When cubic CaNi<sub>3</sub>Pt<sub>4</sub>O<sub>12</sub> (calcium nickel platinum oxide) [Im-3] is calculated with PBE+U, the lattice parameter a is 7.611 Å.

When tetragonal PdNiGe (palladium nickel germanide) [P4/nmm] (-1.5% biaxial strain in the (001) plane) is calculated with DFT (PBEsol), the lattice parameter a is 3.532 Å, the lattice constant c is 6.300 Å, the ρ is 10.04 g/cc, the average nearest-neighbor distance is 2.389 Å, the smallest first-neighbour distance of palladium is 2.463 Å and the maximum distance from Pd to its first-shell neighbors is 3.040 Å. Experimentally, unstrained PdNiGe (PbFCl type, P4/nmm) has a = 3.595, c = 6.272 Å (X-ray diffraction) and a density of 9.74 g/cm³ (X-ray density, X-ray diffraction).